{"compound": "C at the Σ11 [11̄0] symmetric tilt grain boundary with (113) boundary plane in fcc Cu", "system": "interstitial, 1.18 solute atoms per nm²", "method": "PBEsol + Landauer transport", "remark": "the same calculation in r2SCAN missed its lab check on pure metals' clean boundaries", "specific resistance added to the clean boundary's [fΩ m²]": 0.142, "specific resistance [fΩ m²]": 0.207, "mean electron reflection probability [%]": 19.1, "Landauer conductance per area [×10¹⁵ S/m²]": 0.9201}
{"compound": "carbon interstitial at the 40.5° asymmetric Σ23 grain boundary (5 1̄4 3)/(5̄ 1̄3 6) in body-centered cubic molybdenum", "system": "site ranked 34 of 82 from the most stable by a learned potential, 0.66 solute atoms per nm²", "method": "LAK + Landauer transport", "remark": "the same calculation in r2SCAN missed its lab check on pure metals' clean boundaries", "specific resistance added to the clean boundary's [fΩ m²]": 0.070, "specific resistance [fΩ m²]": 1.05, "mean electron reflection probability (incident from the (5 -14 3) grain) [%]": 55.4, "mean electron reflection probability (incident from the (-5 -13 6) grain) [%]": 54.7, "Landauer conductance per area [×10¹⁵ S/m²]": 0.5268}
{"compound": "Cu on the Al site at the Σ3 (111)[11̄0] symmetric tilt grain boundary of CsCl-type RuAl", "system": "1.62 solute atoms per nm²", "method": "r2SCAN + Landauer transport", "remark": "this method missed its lab check on pure metals' clean boundaries; may not be converged", "specific resistance added to the clean boundary's [fΩ m²]": -0.12, "specific resistance [fΩ m²]": 1.39, "mean electron reflection probability [%]": 65.8, "Landauer conductance per area [×10¹⁵ S/m²]": 0.4747}
{"compound": "manganese-containing Σ = 7 (321)[1̄11] symmetrical tilt boundary in face-centred cubic Rh", "system": "substituting for Rh, 3.7 solute atoms per nm²", "method": "r2SCAN + Landauer transport", "remark": "this method missed its lab check on pure metals' clean boundaries; what a magnetic solute adds depends strongly on the functional; may not be converged", "specific resistance added to the clean boundary's [fΩ m²]": 0.136, "specific resistance [fΩ m²]": 0.640, "mean electron reflection probability [%]": 59.7, "Landauer conductance per area [×10¹⁵ S/m²]": 0.9327}